PBEsol gives InAgTeS in I212121, #24 (-1% uniaxial strain along [100]) a volume of 28.0 A^3/atom.
HSE06+BSE gives PbBi2SrO6 in R3, #146 a median optical excitation energy of 5.554 eV.
r2SCAN predicts that Mn6CrTi5 in Immm, #71 (at 2.5 GPa) has a volume of 12.5 A^3/atom.
sX-LDA gives Sc2SeTe2 in R-3m (+0.8% biaxial strain in the (0001) plane) a calculated bandgap energy of 0.69 eV.